First-principles data

Calculations on an O atom (neighbours Ga at 1.85 Å (which has 4 O), Zn at 1.97 Å (5 O), In at 2.12 Å (5 O)) in amorphous-phase InGaZnO₄ (pristine, quenched model 3, 1 eV broadening, energies calibrated against the measured ZnO peak) with LAK with a full core hole on r²SCAN geometries (remark: such values missed their lab check; a learned potential made the glass) yield an oxygen K-edge XAS onset (0.25 Mb cross-section threshold) of 531.90 eV, an O K-edge XAS intensity-weighted average energy (IWAE, 528–548 eV) of 538.48 eV, an energy of the 1st of 3 peaks in the oxygen K-edge X-ray absorption spectrum of 534.1 eV, an O K-edge XAS peak position (peak 2 of 3) of 539.6 eV and an O K-edge XAS peak energy E_peak (3rd of 3) of 545.4 eV. With PBEsol + dilute-defect thermodynamics, we obtain for Alᵢ in Al₃Y [P6₃/mmc] (remark: not checked against measurements) an effective E_f of the defect in stoichiometric material at low T of 3.24 eV. With LAK on r²SCAN geometries, we obtain for an O atom (bonded to 3 In; 3.43 Å from the defect) at an O vacancy holding one H (charge +1; as H on metal; the missing O was bonded to 2 In, 1 Ga and 1 Zn; nearest metals In at 2.1 Å, Zn at 2.2 Å, In at 2.2 Å, Ga at 2.5 Å and Zn at 3.0 Å) in a-In–Ga–Zn–O with cation ratio In:Ga:Zn = 2:1:1 (remark: such values missed their lab check; a learned potential made the glass) a ¹⁷O quadrupolar coupling constant C_Q of 3.79 MHz. With r²SCAN-D4//ωB97X-D3(BJ), we obtain for the gas-phase ion-pair formation e⁻ + SiH2(NH2) → SiH(NH2)⁺ + H⁻ + e⁻ (remark: not checked against measurements) a minimum energy thermochemically required for the reaction at 0 K of 9.95 eV. Calculations on nickel diffusing by the vacancy mechanism in copper [Fm3̄m] (substitutional on the Cu site, paired with V_Cu) with r²SCAN (remark: not checked against measurements) yield a migration energy for three-dimensional diffusion of 1.16 eV, an E_saddle,max (solute hops) − E_min (solute–vacancy pair) of 1.16 eV and a vacancy–solute binding energy, positive for attraction of 0.00 eV. Calculations on the reaction O-SiPh(OMe)2* + H2O → O-Si(OH)(OMe)2* + C6H6 (co-reactant's ligand exchange; following O-H* + SiPh(OMe)3 → O-SiPh(OMe)2* + MeOH; the grafted Si is bonded to one O of the surface) on α-cristobalite SiO2(101) with 4.9 single silanols per nm² (1.63 nm² cell) with transition-state theory on r²SCAN+rVV10 (remark: this method missed its lab check on barriers) yield a log10 of the reaction rate per free site in s⁻¹ from the gas at 1 Torr and 100 °C of -15.4, a log10 of the reaction rate per free site in s⁻¹ from the gas at 1 Torr and 200 °C of -11.8, a log10 of the reaction rate per free site in s⁻¹ from the gas at 1 Torr and 300 °C of -9.4, a log10 of the reaction rate per free site in s⁻¹ from the gas at 1 Torr and 400 °C of -7.8, a common logarithm of the rate constant in s⁻¹ for the adsorbed reactant to cross the barrier at 100 °C of -13.5 and a common logarithm of the rate constant in s⁻¹ for the adsorbed reactant to cross the barrier at 200 °C of -8.0. With HSE06 (relaxed in HSE06), we obtain for the O-site N dopant in amorphous InGaZnO (In/Ga/Zn = 2/3/1) (O site originally coordinated by two Ga at 1.81 and 1.87 Å and one In at 2.25 Å) (remark: a learned potential made the glass; not checked against measurements, and a related check on crystals missed; the RPA puts such levels lower in energy; one site in one model) a charge-state transition level (+/−) under the CBM of 1.19 eV. Calculations on gaseous Pt(OH)⁺ (cation of: hydroxoplatinum) with ωB97M-V//ωB97X-D3(BJ) yield a 2S+1 (ground state) of 3.